Simulation summary

3C-SiC [F-43m, no. 216], cobalt atom occupying a carbon lattice site (Co_{C}), charge +2, 1 unpaired electron, Co relaxed off the site, like an interstitial beside a vacancy, no free-carrier scattering, 1e20 defects/cm³ by HSE06 (partly with r²SCAN force constants) + T-matrix and Boltzmann transport (remark: the same calculation in r2SCAN missed its lab check on dopants that give free carriers; the defect's scattering is probably a little low; leaves out scattering by the defect's spin or reorientation; from a small supercell, whose images affect the defect strongly; rough, as a distortion around the defect is nearly unstable) → average rate of phonon scattering by defects at 2 THz 4.1 ns⁻¹, average rate of phonon scattering by defects at 3 THz 280 ns⁻¹, average rate of phonon scattering by defects at 4 THz 260 ns⁻¹, average rate of phonon scattering by defects at 6 THz 170 ns⁻¹, average rate of phonon scattering by defects at 8 THz 180 ns⁻¹, average rate of phonon scattering by defects at 12 THz 150 ns⁻¹